- YAl3N4 in Cm, Er on Y's site, an ordered alloy: HSE06 distance from the Er atom to its nearest neighbour, N (charge +1) 2.12 Å, displacement of the Er atom from the lattice site (charge +1) 0.11 Å, distance from the Er atom to its nearest neighbour, N (charge 0) 2.12 Å, displacement of the Er atom from the lattice site (charge 0) 0.01 Å